Calculated properties

Calculations on the Sb_Te defect (site 1 of 3) in PtSeTe (Cm) (substitution level 1/9) with DFT (LDA) yield an electronic density of states near the Fermi level (within about 0.4 eV) of 0.341 states/eV per atom.
With DFT-PBEsol, we obtain for cadmium metastannate (CdSnO₃) (R32) an incompressibility of 153 GPa. In experiments on CdSnO3 (phase not stated), the bulk modulus is 185 GPa.
With DFT-HSE06, we obtain for the (11-20) surface of Y2Ni2SiTe (R3m) (8.6 Å film) an IP of 3.21 eV.
With DFT-PBE, we obtain for RuNi(101̄0) surface (R3̄m) (5.2 Å thick film) (remark: doubtful: it includes the strain energy of another functional's geometry) a surface formation energy of 2.49 J/m2.
Calculations on the (112̄0) face of barium hafnium sulfide (BaHfS₃) (P3m1) (8.9 Å thick film) with r2SCAN+rVV10 yield an IP of 4.44 eV.
Calculations on a film with its surfaces parallel to the (100) planes of AgAl₃ (roughly 10 Å in thickness, corresponding to a {111} face of the cubic parent) with DFT-PBE yield a work function φ of 4.05 eV.
Calculations on the V_Al⁰ defect (site 1 of 6) in CoPt₃Al₆ (P3m1) (vs. pure elements, 30 atoms/cell) with DFT-PBE (remark: doubtful: it includes the strain energy of another functional's geometry) yield a defect formation energy of 2.93 eV.
Calculations on HfNbNO₃(100) surface (P2₁) (14.9 Å thick film) with PBE0@PBE yield a CBM depth below vacuum of 3.43 eV.